Computed values

| compound | system | functional | remark | result |
|---|---|---|---|---|
| amorphous SiO2 with a methylated surface, used as a model of SiOCH, having 2.8 Si-CH3 and 1.4 OH per square nanometer | inhibitor layer of 1,3-dimethylimidazol-2-ylidene (bound by IMe + H* → C5H9N2*), 1.45 nm² cell | ωB97M-V//r²SCAN+rVV10 | r2SCAN+rVV10 missed its lab check on layers' densities and losses; one more molecule would fit; one patch of a glass that a learned potential made; the slab may have a lower form; this layer may not form | reaction energy per added molecule (from 0 to 0.7 per nm²) -1.65 eV; reaction energy per added molecule (from 0.7 to 1.4 per nm²) -0.87 eV |
| a-Al2O3 (7.2 OH/nm²) | inhibitor layer of trichloro(propyl)silane (bound by Si(nPr)Cl3 + H* → SiC3H7Cl2* + HCl), 1.11 nm² cell | rev-vdW-DF2//r²SCAN+rVV10 | r2SCAN+rVV10 missed its lab check on layers' densities and losses; one patch of a glass that a learned potential made; the slab has a lower form | reaction energy per added molecule (from 0 to 0.9 per nm²) -0.94 eV; reaction energy per added molecule (from 0.9 to 1.8 per nm²) -0.96 eV; reaction energy per added molecule (from 1.8 to 2.7 per nm²) -0.63 eV; reaction energy per added molecule (from 2.7 to 3.6 per nm²) 0.17 eV |
| bare Mo(110) | inhibitor layer of hexafluoroacetylacetone (enol) (bound by Hhfac → C5HO2F6* + ½ H2), 1.54 nm² cell | optB88-vdW//r²SCAN+rVV10 | r2SCAN+rVV10 missed its lab check on layers' densities and losses | reaction energy per added molecule (from 0 to 0.7 per nm²) -3.94 eV; reaction energy per added molecule (from 0.7 to 1.3 per nm²) -3.97 eV; reaction energy per added molecule (from 1.3 to 2 per nm²) -3.54 eV; reaction energy per added molecule (from 2 to 2.6 per nm²) -2.66 eV; reaction energy per added molecule (from 2.6 to 3.3 per nm²) 1.68 eV |
| bare W(110) | inhibitor layer of N,N-dimethylaniline (bound by PhNMe2 → C8H10N* + ½ H2), 1.48 nm² cell | rev-vdW-DF2//r²SCAN+rVV10 | r2SCAN+rVV10 missed its lab check on layers' densities and losses | reaction energy per added molecule (from 0 to 0.7 per nm²) -3.00 eV; reaction energy per added molecule (from 0.7 to 1.3 per nm²) -2.87 eV; reaction energy per added molecule (from 1.3 to 2 per nm²) -2.25 eV |
| bare m-HfO2(001) surface | ordered monolayer of the thiol C2H6S (R-SH → RS* + H*, R = ethyl, H* on a surface anion) | BEEF-vdW on rev-vdW-DF2 geometries | not checked against measurements; a small difference, which magnifies errors | reaction energy per added molecule (on going from 2.53 to 3.79 per nm², negative if favourable) -0.5 eV |
| adsorbate-free Cu(100) surface | ordered monolayer of the carboxylic acid C13H26O2 (R-COOH → RCOO* + ½ H2, R = dodecyl) | rev-vdW-DF2 | not checked against measurements; a small difference, which magnifies errors | reaction energy per added molecule (on going from 3.94 to 4.51 per nm², negative if favourable) -1.9 eV; reaction energy per added molecule (on going from 4.51 to 5.26 per nm², negative if favourable) -1.8 eV |
| Ru(0001) (clean surface) | inhibitor layer of 1,2,4-triazole (bound by triazole → C2H3N3*), 1.57 nm² cell | r²SCAN+rVV10 | this method missed its lab check on layers' densities and losses | reaction energy per added molecule (from 3.8 to 4.4 per nm²) -1.76 eV |
| bare TiN(100) slab | inhibitor layer of 1-hexyne (bound by BuCCH → C6H9* + ½ H2), 1.78 nm² cell | optB88-vdW//r²SCAN+rVV10 | r2SCAN+rVV10 missed its lab check on layers' densities and losses; its electronic state is in doubt; the full layer is unfavourable at 200 °C and 100 Pa | reaction energy per added molecule (from 5 to 5.6 per nm²) -0.78 eV; reaction energy per added molecule (from 5.6 to 6.2 per nm²) 0.10 eV |